At the r2SCAN level, Ti8Cu3Ag [P4/mmm] shows an ε_2^inter(3 eV) of 12 and an ε_2^inter(5 eV) of 6.5.

At the r2SCAN level, rhombohedral ZrK₂Te₃O₁₂ [R3̄m] shows a Zr quadrupolar coupling magnitude of 17.4 MHz, a highest ν_NQR(Zr) of 5.23 MHz, a V_zz(Te) of -18.0 ×10²¹ V/m² and a η_Q(Te) of 0.26.

At the r2SCAN level, monoclinic AlGa₆Zn₅ [C2/m] shows a Zn 3d electron count per atom (filled states) of 9.9, a barycentre of the filled part of the Zn 3d band referenced to the Fermi energy of -7.89 eV, a Ga 4s electron count per atom (filled states) of 1.4, a barycentre of the filled part of the Ga 4s band referenced to the Fermi energy of -6.07 eV, a Ga 4p electron count per atom (filled states) of 2.5 and a barycentre of the filled part of the Ga 4p band referenced to the Fermi energy of -4.04 eV.

At the r²SCAN+rVV10 level, RhSnTe4 [C2/m] shows a resistivity × MFP, worst axis of 54.0 ×10⁻¹⁶ Ω m².

According to r2SCAN, monoclinic Ga₂Au₂AgCu₂ [C2/m] has a calculated band gap of 0.0 eV.

At the r²SCAN+U level, monoclinic V₂FeO₆ [C2/c] shows a magnetization M of 0.0 μB per atom.

At the r²SCAN+rVV10 shifted to the HSE06 gap level, BaMgS2 [P4/nmm] shows a direct absorption edge (α = 1 μm⁻¹) of 3.97 eV, a calculated absorption onset relative to the band gap of 1.01 eV, a direct absorption edge (α = 10 μm⁻¹) of 4.65 eV, a direct absorption coefficient at 589 nm of 0.00 per μm and a theoretical maximum power conversion efficiency of a 0.5 μm thick solar cell from direct absorption of 0.1 %.

According to r2SCAN, ZrAl5 [Cmmm] (remark: elastically unstable) has a density of 3.71 g/cc.

At the r2SCAN level, orthorhombic CuRh₂Y₂Si₃ [Amm2] shows a shear modulus of 86.9 GPa, a Young's modulus of 216 GPa, a lateral contraction ratio ν of 0.24, a density of 6.44 g/cc, a bulk modulus B of 140 GPa and an elastic anisotropy (universal index) of 0.11.

According to r²SCAN shifted to the HSE06 gap, tetragonal Zn₂AgF₆ [P4₂/mnm] has an ordinary refractive index at 589 nm of 1.87 and a n_c(589 nm) of 1.70.

At the r2SCAN level, hexagonal Sn₂Al₃RhY₃ [P6̄2m] shows a resistivity × MFP, worst axis of 34.4 ×10⁻¹⁶ Ω m².

At the r2SCAN level, naquite (iron monosilicide) shows a ħω_p of 1.64 eV, a Fermi-surface rms average of v_F of 1.90 ×10⁵ m/s and a resistivity–mean free path product (ρλ) of 35.2 ×10⁻¹⁶ Ω m².